DFT results

Q: What does PBEsol + Boltzmann transport with a constant relaxation time give for tetragonal LaOs4B4 (P42/n) (r2SCAN structure) (remark: the same calculation in r2SCAN missed its lab check on Hall coefficients for a constant mean free path)?
A: The ordinary weak-field Hall coefficient at 295 K (negative if electron-like) (field along a) is 5.46 ×10⁻¹⁰ m³/C, the ordinary weak-field Hall coefficient at 295 K (negative if electron-like) (field along c) is 2.39 ×10⁻¹⁰ m³/C and the ordinary weak-field Hall coefficient at 295 K (negative if electron-like) (averaged over directions) is 4.44 ×10⁻¹⁰ m³/C.

Q: What does LDA give for polar o-Hf0.5Zr0.5O2 with 6.25% of the cations replaced by Y and 1.56% of the O sites left vacant as compensation ((001) film at 0% biaxial strain, one quasi-random Hf15Zr15Y2O63 cell, uniform polarization reversal with oxygen crossing the cation planes, through Pbcm) (remark: the same calculation in r2SCAN+rVV10 missed its lab check; real films switch at far lower fields)?
A: The intrinsic coercive field from the path's steepest slope (forward) is 18.0 MV/cm and the intrinsic coercive field from the path's steepest slope (backward) is 17.3 MV/cm.

Task: estimate the r²SCAN result for Zr5AgSb3 (P63/mcm) (r2SCAN structure).
Answer: mean Fermi velocity 3.85 ×10⁵ m/s

Q: What does HSE give for interstitial Co in 2H-MoS2 (P63/mmc) (with the pure elements as reservoirs) (remark: a lower state may be missing; a hybrid suits this metal reservoir poorly; not checked against measurements)?
A: The formation energy with Fermi level in mid gap is 0.85 eV, the most stable charge with Fermi level in mid gap is 1 e, the formation energy with Fermi level at valence band top (charge +1) is 0.13 eV, the formation energy with Fermi level at valence band top (charge 0) is 1.21 eV and the formation energy with Fermi level at valence band top (charge -1) is 2.60 eV.

Task: estimate the transition-state theory on ωB97M(2)//PBE0-D3(BJ) result for the gas-phase reaction PH2(OMe) → PH + MeOH (remark: not checked against measurements; the products need a change of spin).
Answer: log10 of the high-pressure rate constant in s⁻¹ (200 °C) -16.1, log10 of the high-pressure rate constant in s⁻¹ (300 °C) -10.9 and log10 of the high-pressure rate constant in s⁻¹ (400 °C) -7.2

Q: What does PBE0-D3(BJ) give for the gas-phase reaction MnF2 → MnF + F?
A: The bond dissociation enthalpy at 298 K is 526.1 kJ/mol and the reaction entropy at 298 K and 1 bar is 130 J/(mol K).

Task: estimate the transition-state theory on rev-vdW-DF2//r2SCAN+rVV10 result for the reaction Ru(tmm)(CO)3 → Ru(tmm)(CO)2* + CO (Ru(tmm)(CO)3 = tricarbonyl(trimethylenemethane)ruthenium) at a full inhibitor layer of aniline (bound by aniline + OH* → C6H6N* + H2O; 2.7 per nm²), less one molecule per cell, on amorphous TiO2 with 4.1 OH per nm² (1.46 nm² cell, gas at 10 Pa) (remark: not checked against measurements; an unconfirmed saddle; one patch of a glass that a learned potential made; with estimated vibrations).
Answer: log10 of the rate constant of the reaction from the adsorbed state in s⁻¹ (250 °C) -2.6

Task: estimate the r²SCAN result for a Ga atom (neighbours O at 1.80, 1.87, 1.89 and 1.90 Å; nearest metal Ga at 2.94 Å; 2.37 Å from the defect) at interstitial H (charge +1; as a hydroxyl; nearest metals Ga at 2.4 Å, Ga at 2.6 Å, Ga at 2.6 Å, Ga at 3.1 Å and Ga at 3.4 Å) in Ga2O3 (amorphous) (remark: such values missed their lab check; a learned potential made the glass; includes a lasting rearrangement of the glass).
Answer: quadrupole coupling C_Q of ⁷¹Ga -23.5 MHz and field-gradient asymmetry η 0.28

Q: What does ωB97M-V//r2SCAN+rVV10 give for the reaction O-H* + Mo(NtBu)2(NMe2)2 → O-Mo(NtBu)2(NMe2)* + HNMe2 (Mo(NtBu)2(NMe2)2 = bis(tert-butylimido)bis(dimethylamido)molybdenum) at a full inhibitor layer of bis(dimethylamino)dimethylsilane (bound by SiMe2(NMe2)2 + H* → SiC4H12N* + C2H7N; 2.1 per nm²), less one molecule per cell, on a-SiO2 with a surface OH coverage of 4.1 per nm² (1.45 nm² cell) (remark: not checked against measurements; one patch of a glass that a learned potential made; the reference layer relaxed to a lower form; the slab has a lower form)?
A: The reaction energy (from the separated reactants to the adsorbed products) is -1.54 eV and the reaction energy (from the separated reactants to the separated products) is -1.01 eV.

Task: estimate the r2SCAN ΔSCF on r2SCAN+rVV10 geometries result for a Ti atom (bonded to 4 Br, and to N of the surface) of intact adsorbed TiBr4 on (0001) face of beta-Si3N4 bearing 6.0 NH2 and 6.0 NH species per square nanometre (coverage 0.67 per nm²) (remark: its lab check passed, but had no case like this; its calibration, in a metal, may not carry over; less sure, as electrons probably drifted into a level that the hole pulls down; less sure for a transition metal in a compound).
Answer: core-level Ti 2p3/2 binding energy (from the vacuum level of the adsorbate-free surface, calibrated to one measured line) 461.27 eV

Q: What does r2SCAN+rVV10 give for (cyclopentadienyl)tris(dimethylamido)hafnium adsorbed on a full inhibitor layer of butanethiol (bound by BuSH → C4H9S* + ½ H2; 5.7 per nm²) on bare Ru(0001) (1.57 nm² cell) (remark: not checked against measurements)?
A: The molecular adsorption energy (negative if bound) is -0.70 eV.

Q: What does r²SCAN give for the Σ3 (55-4)/(-1-18)[1-10] asymmetric tilt grain boundary in fcc Cu (remark: not checked against measurements)?
A: The work of separation to the crystal's plain, relaxed faces is 2.82 J/m² and the work of cleaving the perfect crystal on the boundary's planes is 3.50 J/m².

Q: What does r2SCAN with semicore states give for an O atom (bonded to 1 In, 1 Ga and 1 Zn at 1.81 to 2.14 Å) in reduced-density amorphous InGaZnO4 (ρ = 5.24 g cm⁻³) (defect-free, quenched sample 7) (remark: such values missed their lab check; a learned potential made the glass)?
A: The quadrupole coupling C_Q of ¹⁷O is 3.58 MHz.

Task: estimate the DD-r2SCAN result for Li on Zr's site in monoclinic ZrO2 (P21/c) (in its lowest form at each charge) (remark: not checked against measurements).
Answer: relaxation volume (charge -3, Fermi level at the valence band top) 6.9 Å³, relaxation volume (charge -3, Fermi level at the conduction band bottom) 5.9 Å³, slope of the formation energy with tensile biaxial strain in the (001) plane (charge -3, Fermi level at the valence band top) -156 meV/% and slope of the formation energy with tensile strain under uniaxial stress along [100] (charge -3, Fermi level at the valence band top) -148 meV/%

Q: What does optB88-vdW//rev-vdW-DF2 give for an adlayer of SiCl on Pt(111) (1.29 nm² cell) (remark: the surface itself rearranges; at best metastable in rev-vdW-DF2)?
A: The mean formation energy per adsorbate (8.6 per nm², against SiH4(g), HCl(g) and H2(g)) is -2.53 eV and the mean formation energy per adsorbate (9.3 per nm², against SiH4(g), HCl(g) and H2(g)) is -2.38 eV.

Q: What does r2SCAN+rVV10 give for polar o-ZrO2 with 6.25% of the cations replaced by Co and 3.12% of the O sites left vacant as compensation (stress-free, one quasi-random Zr30Co2O62 cell, single domain, axis 1 the long one and 3 along the polarization as counted from fluorite) (remark: not checked against measurements)?
A: The piezoelectric constant e33 is -1.31 C/m², the piezoelectric constant e31 is -1.38 C/m², the piezoelectric constant e32 is -1.83 C/m², the piezoelectric constant e15 is -0.20 C/m² and the piezoelectric constant e24 is 0.63 C/m².